{"compound": "CaMgPd", "space_group": "Pnma", "method": "r²SCAN", "E_f [eV per atom]": -0.60}
{"compound": "Li2ZnGe3", "space_group": "#156", "method": "r2SCAN, from the optical spectrum", "Drude plasma frequency [eV]": 2.80}
{"compound": "SrIrSb", "space_group": "#109", "method": "r²SCAN", "E_f [eV per atom]": -0.68}
{"compound": "ZnPtUO6", "space_group": "#149", "method": "HSE06", "mean atomic volume [Å³ per atom]": 11.6}